CrRh4NiGa2 [P4/mmm, #123] was studied in optB86b-vdW, where its calculated band gap equals 0.00 eV.
C18H8N4O2 [C2/m] (-1% uniaxial strain along [100]) was studied in DD-PBE0, where its calculated band gap equals 3.66 eV.
Within HSEsol, VSn2PtSe8 [P3m1, #156] (uniaxially strained by +0.8% along [0001]) is found to have a calculated band gap of 0.00 eV.
Within HSE06, CuWS4 [P2/c, #13] (at a pressure of 2 GPa) is found to have a calculated band gap of 0.00 eV.
Within PBEsol, Ba2IrCuAl4 [Amm2] (+2.4% biaxial strain in the (100) plane) is found to have a calculated band gap of 0.00 eV.
Within HSE06+D3(BJ), ZrSeTe [C2/m, #12] (remark: doubtful) is found to have a calculated band gap of 0.20 eV.
Within HSE06, CoNi2Rh3Al6 [Pm, #6] is found to have a calculated band gap of 0.00 eV.
Within DD-RSH-CAM, C18Br6 [Fdd2] (at 4.5 GPa) is found to have a calculated band gap of 1.79 eV.
CoRhAl [F-43m, #216] was studied in SOGGA, where its calculated band gap equals 0.00 eV.
Within MS0, Sr2VInAl2S8 [P-42m, #111] is found to have a calculated band gap of 1.83 eV.
Within HSE06, Fe2TeSeS2 [Pm, #6] ((100) plane strained biaxially by +3%, remaining dimensions unchanged) is found to have a calculated band gap of 0.47 eV.
Within WC, Cu2HgGeS4 [Ama2] is found to have a calculated band gap of 0.00 eV. In the lab, Cu2HgGeS4 (high-temperature orthorhombic, Pmn21) shows a band gap of 1.6 eV.
Within r2SCAN, C5H14ClN3 [P21/c] (at 8 GPa) is found to have a calculated band gap of 4.70 eV.
Within rVV10, HfFeAl5 [P4/mmm] (-3.6% biaxial strain in the (110) plane) is found to have a calculated band gap of 0.00 eV.
K4Au4SnGe [C2, #5] (using the K4Au4SnPb cell parameters) was studied in MS-PBEl, where its calculated band gap equals 0.00 eV.
La5As4Bi [I4/mmm] (-3% uniaxial strain along [110], other dimensions held) was studied in PBEsol, where its calculated band gap equals 0.00 eV.
Within r2SCAN, LuBiO2 [R-3m, #166] (uniaxially strained by -1.5% along [0001]) is found to have a calculated band gap of 0.00 eV.
Within PBEsol, NpC6 [P4/mmm] (remark: not the ground state) is found to have a calculated band gap of 0.00 eV.
Within r2SCAN, NbPd2CoSi4 [Pm, #6] (using the ZrPd2CoSi4 cell parameters) is found to have a calculated band gap of 0.00 eV.
Ti4VN4 [I4/m, #87] was studied in HSE06, where its calculated band gap equals 0.00 eV.
InAl3N4 [Pm] (+3% biaxial strain in the (001) plane) was studied in optB88-vdW, where its calculated band gap equals 2.10 eV.
Within DD-r2SCANH, C9H3Cl2NO2S [C2/c, #15] (at a pressure of 4.5 GPa) is found to have a calculated band gap of 4.65 eV.
Within r2SCAN, a two-dimensional structure of MgCl2 (-0.5% in-plane biaxial strain) is found to have a calculated band gap of 7.09 eV.
Within HSE06, Ta6IrRh [Pm-3, #200] is found to have a calculated band gap of 0.00 eV.